DFT-r2SCAN run on Sr₆Ga₅N in R3̄c finished: formation enthalpy = -0.59 eV/atom
DFT-r2SCAN run on ZrVGe in I4/mmm finished: formation enthalpy = -0.76 eV/atom
HSEsol run on In₃₁SbTe₃₂S₁₆ in Cm finished: formation enthalpy = -0.44 eV/atom
r2SCAN+U run on CaMnSnO₄ in Imma finished: formation enthalpy = -2.36 eV/atom